Calculated properties

## Al3Ni2Co(010) slab (space group P2_1/m), 4.0-Å-thick slab
PBEsol results
surface energy γ: 2.05 J/m²

## CuAu-ordered In0.5Al0.5As, neutral As self-interstitial (As_{i}), 32-atom supercell
HSE03 results
remark: doubtful: the step to a band edge, which was taken from another method's bands, may not hold here
calculated occupied-unoccupied gap: 0.133 eV

## HgNa2O2 (space group I4/mmm), neutral Li interstitial defect (Li_{i}), 25-site supercell, all Δμ = 0 relative to the elemental phases
PBEsol results
remark: doubtful: it includes the strain energy of another functional's geometry
energy of formation: -0.63 eV

## rutile SnO2(100) slab (space group P4_2/mnm), 9.7-Å-thick slab
PBE+D3(BJ) results
calculated energy gap: 1.32 eV
measured: bulk SnO2 (P42/mnm): band gap = 3.6 eV (bulk)

## CdSiNSb(11-20) slab (space group P3m1), 7.8-Å-thick slab
PBE results
surface energy γ: 0.30 J/m²

## SnCdP2(11-20) slab (space group R3m), 6.2-Å-thick slab
PBEsol results
E_vac − EF: 5.14 eV

## RbNaF2 (space group P4/mmm), (110) surface, 13.2 Å film
PBEsol results
surface energy γ: 0.03 J/m²

## ordered In1.5Al0.5O3 (space group Cm)
MACE-MPA-0 (machine-learned potential) results
volume per atom: 13.3 A^3/atom

## MgGeAs2 (space group I-42d), (110) surface, 6.3 Å film
HSE06 results
calculated energy gap: 1.00 eV

## nisbite (NiSb2), (010) facet, 12.5-Å-thick slab
LDA results
mean density of states in a window of roughly ±0.2 eV centred on EF: 0.550 states/eV per atom

## Ge3C2 (space group Cm)
PBE results
formation energy per atom: 0.77 eV/atom

## Zn2SSe (space group Pmc21), (010) surface, 6.7 Å film
PBEsol results
mean NN distance: 2.329 Å
extent of the slab's atomic coordinates along the surface normal: 4.899 Å
minimum nearest-neighbour distance: 2.298 Å

## ordered Mg0.25Cd0.75O (space group P-43m)
MACE-MPA-0+D3(BJ) (machine-learned potential) results
formation energy per atom: -1.56 eV/atom

## ordered Sc0.6In0.4N (space group C2/m), neutral N self-interstitial (N_{i}), 30-atom supercell
PBEsol results
total spin magnetic moment of the cell: 1 μ_B
largest on-site spin moment: 0.237 μ_B

## ordered MgS0.5Se0.5 (space group P3m1)
HSEsol results
calculated largest Eg near the Fermi energy: 3.659 eV
calculated occupied-unoccupied gap: 3.659 eV

## HfSSe (space group P3m1), sheet, 2 layers
LDA results
remark: doubtful
ionization energy: 5.84 eV

## Ni2AsBi(11-20) slab (space group P-6m2), 7.6-Å-thick slab
PBEsol results
surface energy γ: 0.93 J/m²

## Cd3Se2Te(10-10) slab (space group P6_3mc), 7.6-Å-thick slab
HSE06@PBE results
calculated smallest direct gap: 1.758 eV

## AlGaInAs3 (space group P3m1)
MACE-MPA-0+D3(BJ) (machine-learned potential) results
remark: without LO-TO splitting
ω_max(Γ): 347 cm⁻¹

## SrK4Se2F2 (space group P4/mmm), Sb substitutional on Se (SbSe) (4-fold site), 12.5% Sb-doped
PBE+D3(BJ) results
remark: doubtful
c-axis lattice parameter: 14.11 Å
volumetric strain based on volume per atom: -1.119 %

## B3AlP4 (space group P-4m2)
PBEsol results
calculated largest Eg near the Fermi energy: 0.300 eV
calculated occupied-unoccupied gap: 0.300 eV

## CuAgLi4Sb2(11-20) slab (space group R3m), 11.5-Å-thick slab
vdW-DF-C09 results
calculated energy gap: 0.16 eV

## Ti3N2O3 (space group Cmcm), neutral Li interstitial defect (Li_{i}), 48-site supercell, all Δμ = 0 relative to the elemental phases
SevenNet-0+D3(BJ) (machine-learned potential) results
energy of formation: -1.77 eV

## ilmenite SnCdO3 (space group R-3)
PBEsol results
volume per atom: 13.1 A^3/atom